InGaZnO4 with an amorphous structure, O atom (bonded to 1 In and 2 Ga; 3.91 Å from the defect) at an O vacancy holding two H (charge 0; as two H on metals; the missing O was bonded to 2 Ga and 1 Zn; nearest metals Ga at 1.7 Å, Ga at 1.9 Å, Zn at 2.0 Å, Zn at 3.8 Å and In at 3.9 Å) | DFT (r2SCAN) (remark: not checked against measurements; a learned potential made the glass; with the core hole its sign may differ) | O 1s BE shift (initial state only) vs. mean O BE of the defect-free film: 0.55 eV | change in the atom's initial-state O 1s binding energy on introducing the defect: -0.01 eV